Calculated properties

Q: What does HSE06 give for CsKSe (P42/mmc, tetragonal)?
A: The ΔH_f is -1.15 eV atom⁻¹.

Task: estimate the r²SCAN result for TiNb3Co4Ni2Al2 (Cm, monoclinic).
Answer: ΔH_f -0.21 eV atom⁻¹

Task: estimate the r2SCAN+SOC result for BeZnTe2 (Pmn21, orthorhombic).
Answer: ΔH_f -0.49 eV atom⁻¹

Task: estimate the r²SCAN result for Cu2Ag (P-3m1, trigonal).
Answer: ΔH_f 0.15 eV atom⁻¹